A neutral Mn_Pd center (4-fold site) in Ca2MnPd3As4 [P-4m2, no. 115] (30 atoms/cell) was studied in PBEsol+DMFT, where its maximum dynamically screened moment of a d shell in the paramagnetic state equals 3.691 Bohr magnetons and its largest instantaneous d-shell moment m_inst equals 3.812 Bohr magnetons. A (10-10) film of Y6MnSn2 (about 14 Å thick (on the ordered crystal's own axes)) was studied in PBEsol+DMFT, where its maximum dynamically screened moment of a d shell in the paramagnetic state equals 1.142 Bohr magnetons, its largest instantaneous d-shell moment m_inst equals 2.514 Bohr magnetons and its m*/m_band equals 1.206. MnAg2Au6Cu2 [C2/m] was studied in PBEsol+DMFT, where its maximum dynamically screened moment of a d shell in the paramagnetic state equals 3.848 Bohr magnetons and its largest instantaneous d-shell moment m_inst equals 3.933 Bohr magnetons. Within PBEsol+DMFT, MoAl4 [I4/m, no. 87] is found to have a maximum dynamically screened moment of a d shell in the paramagnetic state of 0.191 Bohr magnetons, a largest instantaneous d-shell moment m_inst of 1.713 Bohr magnetons and a m*/m_band of 1.096. Within PBEsol+DMFT, Fe3Ga [Pm-3n, no. 223] is found to have a maximum dynamically screened moment of a d shell in the paramagnetic state of 1.719 Bohr magnetons and a largest instantaneous d-shell moment m_inst of 2.324 Bohr magnetons. Within PBEsol+DMFT, Mn substituting for Nb in NbRu2Al [Fm-3m] (1 in 8) is found to have a maximum dynamically screened moment of a d shell in the paramagnetic state of 2.971 Bohr magnetons and a largest instantaneous d-shell moment m_inst of 3.276 Bohr magnetons. Within PBEsol+DMFT, a neutral Zn_Mn center in MnAuZn2 [I-4m2, no. 119] (32 atoms/cell) is found to have a maximum dynamically screened moment of a d shell in the paramagnetic state of 3.356 Bohr magnetons and a largest instantaneous d-shell moment m_inst of 3.497 Bohr magnetons. Within PBEsol+DMFT, a N_O center (site 1 of 2) in paramelaconite (Cu4O3) (N doping level: 16.7%) is found to have a maximum dynamically screened moment of a d shell in the paramagnetic state of 0.029 Bohr magnetons and a largest instantaneous d-shell moment m_inst of 0.385 Bohr magnetons. VW2Si6(001) [C222, no. 21] (6.4 Å thin film) was studied in PBEsol+DMFT, where its maximum dynamically screened moment of a d shell in the paramagnetic state equals 0.323 Bohr magnetons, its largest instantaneous d-shell moment m_inst equals 1.863 Bohr magnetons and its m*/m_band equals 1.111. Within PBEsol+DMFT, T′-phase lanthanum cuprate is found to have a maximum dynamically screened moment of a d shell in the paramagnetic state of 0.153 Bohr magnetons and a largest instantaneous d-shell moment m_inst of 0.729 Bohr magnetons. Sc2TaCo3 [P4/mmm, no. 123] was studied in PBEsol+DMFT, where its maximum dynamically screened moment of a d shell in the paramagnetic state equals 0.445 Bohr magnetons, its largest instantaneous d-shell moment m_inst equals 1.488 Bohr magnetons and its m*/m_band equals 1.631. Within PBEsol+DMFT, a Pd_Cu center in Cu3AsS4 [P-43m, no. 215] (Pd doping level: 16.7%) is found to have a maximum dynamically screened moment of a d shell in the paramagnetic state of 0.213 Bohr magnetons and a largest instantaneous d-shell moment m_inst of 0.832 Bohr magnetons. Y2NiF8(110) [C2/m, no. 12] (5.5 Å thin film) was studied in PBEsol+DMFT, where its maximum dynamically screened moment of a d shell in the paramagnetic state equals 1.928 Bohr magnetons and its largest instantaneous d-shell moment m_inst equals 1.946 Bohr magnetons. A neutral V_Co center in C15 ZrCo2 (24 atoms/cell) was studied in PBEsol+DMFT, where its maximum dynamically screened moment of a d shell in the paramagnetic state equals 0.281 Bohr magnetons and its largest instantaneous d-shell moment m_inst equals 1.494 Bohr magnetons. Within PBEsol+DMFT, HNiOCl [Cm, no. 8] is found to have a maximum dynamically screened moment of a d shell in the paramagnetic state of 1.872 Bohr magnetons and a largest instantaneous d-shell moment m_inst of 1.906 Bohr magnetons. YMnFeGe2 [F222, no. 22] was studied in PBEsol+DMFT, where its maximum dynamically screened moment of a d shell in the paramagnetic state equals 2.399 Bohr magnetons and its largest instantaneous d-shell moment m_inst equals 2.858 Bohr magnetons. C substituting for N (site 5 of 8) in W2Mo5CrN8 [P3m1] (12.5% C) was studied in PBEsol+DMFT, where its maximum dynamically screened moment of a d shell in the paramagnetic state equals 0.752 Bohr magnetons and its largest instantaneous d-shell moment m_inst equals 2.031 Bohr magnetons. Sn2WMo2S10 [Cm, no. 8] was studied in PBEsol+DMFT, where its maximum dynamically screened moment of a d shell in the paramagnetic state equals 0.087 Bohr magnetons and its largest instantaneous d-shell moment m_inst equals 1.733 Bohr magnetons. Li2NiO3 [C2/m, no. 12] was studied in PBEsol+DMFT, where its maximum dynamically screened moment of a d shell in the paramagnetic state equals 0.000 Bohr magnetons and its largest instantaneous d-shell moment m_inst equals 1.181 Bohr magnetons. Pd substituting for Ni (12-fold site) in Ni2AuCu [P4mm] (1 in 16) was studied in PBEsol+DMFT, where its maximum dynamically screened moment of a d shell in the paramagnetic state equals 0.395 Bohr magnetons and its largest instantaneous d-shell moment m_inst equals 1.024 Bohr magnetons. NiCu [Pmma, no. 51] was studied in PBEsol+DMFT, where its maximum dynamically screened moment of a d shell in the paramagnetic state equals 0.286 Bohr magnetons, its largest instantaneous d-shell moment m_inst equals 0.999 Bohr magnetons and its m*/m_band equals 2.022. A Sb_Sn center in ordered Ru2ZnSn0.5Ge0.5 [P4/mmm, no. 123] (1/4 substitution) was studied in PBEsol+DMFT, where its maximum dynamically screened moment of a d shell in the paramagnetic state equals 0.171 Bohr magnetons and its largest instantaneous d-shell moment m_inst equals 1.430 Bohr magnetons. Within PBEsol+DMFT, an Al_Si center in diiron silicide (Fe2Si) [P-3m1, no. 164] (1/12 substitution) is found to have a maximum dynamically screened moment of a d shell in the paramagnetic state of 2.289 Bohr magnetons and a largest instantaneous d-shell moment m_inst of 2.568 Bohr magnetons. Within PBEsol+DMFT, nickel oxalate (NiC2O4) [P2_1/c, no. 14] (remark: not the ground state) is found to have a maximum dynamically screened moment of a d shell in the paramagnetic state of 1.884 Bohr magnetons and a largest instantaneous d-shell moment m_inst of 1.916 Bohr magnetons.